DFT results

Compound; Symmetry; Functional; Density of states within about 0.4 eV of the Fermi level [states/eV per atom]; Spin polarisation near the Fermi level [%]; Largest spin moment on one atom [μB]; Energy of mixing from V5S4 and Fe5S4 in the I4/m structure [meV/atom]
V2Fe3S4; Cm; PBEsol; 0.799; -15.21; 1.863; 30.66